Computed values

r2SCAN predicts that a Ga atom (bonded to 4 O; 2.29 Å from the defect) at an O vacancy holding one H (charge -1; as H on metal; the missing O was bonded to 2 In and 1 Ga; nearest metals Ga at 1.5 Å, In at 1.8 Å, In at 2.3 Å, Ga at 3.0 Å and Ga at 3.3 Å) in amorphous In-Ga oxide (In:Ga = 1:1) (remark: not checked against measurements; a learned potential made the glass; it may ionize in a larger cell; metals trap two of the electrons, and in HSE06 such forms are almost never as stable as charge +1; without the cell's charged background, about 0.2 eV higher per unit of positive charge; with the core hole its sign may differ) has a Ga 1s binding energy shift in the initial-state approximation, relative to the Ga mean in the pristine film of -0.30 eV and an initial-state contribution to the Ga 1s binding energy shift, referenced to the same atom with no defect present of -0.02 eV.
r2SCAN gives a Ga atom (bonded to 3 O; to 4 O without the defect; 1.77 Å from the defect) at an O vacancy (charge 0; the missing O was bonded to 3 Ga; nearest metals Ga at 1.5 Å, Ga at 1.8 Å, Ga at 2.4 Å, Zn at 3.2 Å and Ga at 3.5 Å) in amorphous Ga-Zn mixed oxide with a molar Ga-to-Zn ratio of 5:1 (remark: not checked against measurements; a learned potential made the glass; with the core hole its sign may differ) a Ga 1s binding energy shift in the initial-state approximation, relative to the Ga mean in the pristine film of 0.11 eV and an initial-state contribution to the Ga 1s binding energy shift, referenced to the same atom with no defect present of 0.09 eV.
r2SCAN gives a Ga atom (bonded to 4 O; 3.71 Å from the defect) at an O vacancy (charge +2; the missing O was bonded to 3 Ga; nearest metals Ga at 2.4 Å, Ga at 2.5 Å, Ga at 2.7 Å, Ga at 3.1 Å and Ga at 3.7 Å) in non-crystalline Ga2O3 (remark: not checked against measurements; a learned potential made the glass; includes a lasting rearrangement of the glass; without the cell's charged background, about 0.2 eV higher per unit of positive charge; with the core hole its sign may differ) a Ga 1s binding energy shift in the initial-state approximation, relative to the Ga mean in the pristine film of 0.18 eV and an initial-state contribution to the Ga 1s binding energy shift, referenced to the same atom with no defect present of 0.11 eV.
r2SCAN gives a Ga atom (bonded to 4 O; 2.57 Å from the defect) at interstitial H (charge -1; as a hydroxyl; nearest metals In at 2.4 Å, Zn at 2.4 Å, In at 2.5 Å, Ga at 2.6 Å and In at 3.1 Å) in amorphous mixed oxide of indium, gallium and zinc in the atomic proportions 3:2:1 (remark: not checked against measurements; a learned potential made the glass; metals trap two of the electrons, and in HSE06 such forms are almost never as stable as charge +1; without the cell's charged background, about 0.2 eV higher per unit of positive charge; with the core hole its sign may differ) a Ga 1s binding energy shift in the initial-state approximation, relative to the Ga mean in the pristine film of 0.17 eV and an initial-state contribution to the Ga 1s binding energy shift, referenced to the same atom with no defect present of 0.22 eV.
r2SCAN predicts that a Ga atom (bonded to 5 O; 2.54 Å from the defect) at interstitial H (charge +1; as a hydroxyl; nearest metals Zn at 2.3 Å, Ga at 2.5 Å, In at 2.6 Å, In at 3.4 Å and In at 3.4 Å) in amorphous mixed oxide of indium, gallium and zinc in the atomic proportions 4:1:1 (remark: not checked against measurements; a learned potential made the glass; includes a lasting rearrangement of the glass; without the cell's charged background, about 0.2 eV higher per unit of positive charge; with the core hole its sign may differ) has a Ga 1s binding energy shift in the initial-state approximation, relative to the Ga mean in the pristine film of 0.06 eV and an initial-state contribution to the Ga 1s binding energy shift, referenced to the same atom with no defect present of 0.13 eV.
r2SCAN predicts that a Ga atom (bonded to 4 O; 3.55 Å from the defect) at an O vacancy holding one H (charge -1; as H on metal; the missing O was bonded to 1 In and 2 Ga; nearest metals Ga at 1.7 Å, In at 1.9 Å, Ga at 2.1 Å, Ga at 3.1 Å and Ga at 3.6 Å) in amorphous In-Ga oxide (In:Ga = 1:5) (remark: not checked against measurements; a learned potential made the glass; metals trap two of the electrons, and in HSE06 such forms are almost never as stable as charge +1; without the cell's charged background, about 0.2 eV higher per unit of positive charge; with the core hole its sign may differ) has a Ga 1s binding energy shift in the initial-state approximation, relative to the Ga mean in the pristine film of -0.08 eV and an initial-state contribution to the Ga 1s binding energy shift, referenced to the same atom with no defect present of -0.55 eV.
r2SCAN gives a Ga atom (bonded to 4 O; 3.17 Å from the defect) at an O vacancy holding one H (charge +1; as H on metal; the missing O was bonded to 1 Ga and 3 Zn; nearest metals Ga at 1.9 Å, Zn at 2.1 Å, Zn at 2.7 Å, Ga at 2.8 Å and Zn at 3.1 Å) in amorphous Ga-Zn mixed oxide with a molar Ga-to-Zn ratio of 1:1 (remark: not checked against measurements; a learned potential made the glass; without the cell's charged background, about 0.2 eV higher per unit of positive charge; with the core hole its sign may differ) a Ga 1s binding energy shift in the initial-state approximation, relative to the Ga mean in the pristine film of 0.27 eV and an initial-state contribution to the Ga 1s binding energy shift, referenced to the same atom with no defect present of -0.09 eV.
r2SCAN gives a Ga atom (bonded to 4 O; 3.54 Å from the defect) at an O vacancy holding one H (charge -1; as H on metal; the missing O was bonded to 3 Ga; nearest metals Ga at 1.7 Å, Ga at 1.7 Å, Ga at 1.7 Å, Ga at 3.5 Å and Ga at 3.7 Å) in amorphous In-Ga-Zn oxide (In:Ga:Zn = 1:4:1) (remark: not checked against measurements; a learned potential made the glass; metals trap two of the electrons, and in HSE06 such forms are almost never as stable as charge +1; without the cell's charged background, about 0.2 eV higher per unit of positive charge; with the core hole its sign may differ) a Ga 1s binding energy shift in the initial-state approximation, relative to the Ga mean in the pristine film of -0.35 eV and an initial-state contribution to the Ga 1s binding energy shift, referenced to the same atom with no defect present of -0.26 eV.
r2SCAN predicts that a Ga atom (bonded to 5 O; 2.95 Å from the defect) at interstitial H (charge -1; as H on metal; nearest metals In at 2.0 Å, In at 2.0 Å, Ga at 3.0 Å, Ga at 3.2 Å and In at 3.5 Å) in amorphous In-Ga mixed oxide with a molar In-to-Ga ratio of 2:1 (remark: not checked against measurements; a learned potential made the glass; usually not the lowest form at this charge; includes a lasting rearrangement of the glass; without the cell's charged background, about 0.2 eV higher per unit of positive charge; with the core hole its sign may differ) has a Ga 1s binding energy shift in the initial-state approximation, relative to the Ga mean in the pristine film of 0.07 eV and an initial-state contribution to the Ga 1s binding energy shift, referenced to the same atom with no defect present of 0.22 eV.
r2SCAN predicts that a Ga atom (bonded to 4 O; 3.54 Å from the defect) at an O vacancy (charge +2; the missing O was bonded to 3 In; nearest metals In at 2.2 Å, In at 2.5 Å, In at 3.1 Å, Ga at 3.5 Å and In at 3.5 Å) in amorphous mixed oxide of indium, gallium and zinc in the atomic proportions 3:1:1 (remark: not checked against measurements; a learned potential made the glass; without the cell's charged background, about 0.2 eV higher per unit of positive charge; with the core hole its sign may differ) has a Ga 1s binding energy shift in the initial-state approximation, relative to the Ga mean in the pristine film of -0.03 eV and an initial-state contribution to the Ga 1s binding energy shift, referenced to the same atom with no defect present of 0.06 eV.
r2SCAN gives a Ga atom (with a share of the trapped electrons; neighbours O at 1.88, 1.89, 2.12 and 2.14 Å; nearest metal In at 2.71 Å; 1.95 Å from the defect) at an O vacancy (charge 0; the missing O was bonded to 2 In and 2 Ga; nearest metals In at 1.9 Å, Ga at 1.9 Å, Ga at 2.4 Å, In at 2.4 Å and In at 3.6 Å) in amorphous mixed oxide of indium, gallium and zinc in the atomic proportions 2:3:1 (remark: not checked against measurements; a learned potential made the glass; with the core hole its sign may differ) a Ga 1s binding energy shift in the initial-state approximation, relative to the Ga mean in the pristine film of 0.40 eV and an initial-state contribution to the Ga 1s binding energy shift, referenced to the same atom with no defect present of 0.15 eV.
r2SCAN gives a Ga atom (bonded to 4 O; 2.99 Å from the defect) at an O vacancy (charge +2; the missing O was bonded to 2 Ga and 1 Zn; nearest metals Zn at 1.9 Å, Ga at 1.9 Å, Ga at 3.0 Å, Zn at 3.3 Å and Ga at 3.5 Å) in amorphous Ga-Zn mixed oxide with a molar Ga-to-Zn ratio of 2:1 (remark: not checked against measurements; a learned potential made the glass; without the cell's charged background, about 0.2 eV higher per unit of positive charge; with the core hole its sign may differ) a Ga 1s binding energy shift in the initial-state approximation, relative to the Ga mean in the pristine film of 0.23 eV and an initial-state contribution to the Ga 1s binding energy shift, referenced to the same atom with no defect present of 0.38 eV.